Calculated properties

Within PBE0-D3(BJ), the gas-phase reaction LaCl3(NHMe2) → LaCl3 + HNMe2 is found to have a R(La-N_LG) in the reactant, LG = leaving group of 2.578 Å, a total Wiberg-Mayer bond index to the leaving ligand of 0.41, a relaxed stretching force constant of the bond being broken of 80 N/m, a Bader fragment charge of the leaving ligand before dissociation of 0.10 e and a non-ZPE-corrected dissociation energy to fragments in their unrelaxed geometries of 146 kJ mol⁻¹.

Sb on Se's site in free-standing monolayer 1T-PtSe2 was studied in r2SCAN+rVV10 + SOC (remark: such values missed their lab check), where its (+1/0) CTL above the VBM equals -0.13 eV, its (+1/0) CTL below the CBM equals 1.52 eV, its charge-state transition energy E(+1/0) on the absolute vacuum scale equals -5.88 eV, its (0/-1) CTL above the VBM equals 0.67 eV, its (0/-1) CTL below the CBM equals 0.73 eV and its charge-state transition energy E(0/-1) on the absolute vacuum scale equals -5.08 eV.

Within B3LYP-D4/C-PCM with no outer waters, aqueous-phase [RuO(OH)4] (distorted square pyramidal, singlet) is found to have a highest harmonic frequency of 3700 1/cm.

Within r2SCAN + dilute-defect thermodynamics, ZrAl in No. 63 (0.2 at.% excess Al) (remark: this method missed its lab check on diffusion in compounds; a lower path may exist) is found to have an effective activation energy for diffusion via Al vacancies along the b axis at 300 °C (formation + migration) of 7.81 eV, an apparent b-axis diffusion activation energy at 300 °C, Al antisite–vacancy complex mechanism, formation plus migration of 4.10 eV, an apparent b-axis diffusion activation energy at 300 °C, Zr antisite–vacancy complex mechanism, formation plus migration of 7.66 eV and an effective E_a of diffusion by the divacancy mechanism at 300 °C, b direction, sum of formation and migration energies of 6.62 eV.